Hf2ZrNi2Pd2As4 [Fmm2, orthorhombic] was studied in B1WC (remark: doubtful: it includes the strain energy of another functional's geometry), where its energy of mixing from Hf2ZrNi4As4 and Hf2ZrPd4As4 in the I-42m structure equals 10.37 meV/atom.